Simulation summary

[r²SCAN+U] CaCrTiP3O12 [R3c, #161]: enthalpy of formation = -2.83 eV per atom
[r2SCAN meta-GGA] PtPdLa [Cmcm, #63]: enthalpy of formation = -0.99 eV per atom
[r²SCAN+rVV10] Na2AgSrBr5 [Cmc21]: enthalpy of formation = -1.63 eV per atom
[r²SCAN+rVV10] C7H4BrN [P2_1/c, #14]: enthalpy of formation = 0.11 eV per atom
[r2SCAN meta-GGA] AuLi2NaO2 [Pnnm, #58]: enthalpy of formation = -1.45 eV per atom
[r2SCAN meta-GGA] Ga5Pd3Ca [Cmcm, #63]: enthalpy of formation = -0.55 eV per atom
[r2SCAN meta-GGA] AgRuLa3 [P-1, #2]: enthalpy of formation = -0.28 eV per atom
[r²SCAN+rVV10] Bi3GdO4Br4 [P4mm, #99]: enthalpy of formation = -1.77 eV per atom
[r2SCAN meta-GGA] Ga4Zn4Ca3 [Immm, #71]: enthalpy of formation = -0.43 eV per atom
[r2SCAN meta-GGA] AgPt9Hf2 [P4/mmm, #123]: enthalpy of formation = -0.79 eV per atom
[r²SCAN+rVV10] Np2AcK3S6 [C2/m, #12]: enthalpy of formation = -2.02 eV per atom
[r2SCAN meta-GGA] Al3HoPb2O8 [Pn-3m, #224]: enthalpy of formation = -2.82 eV per atom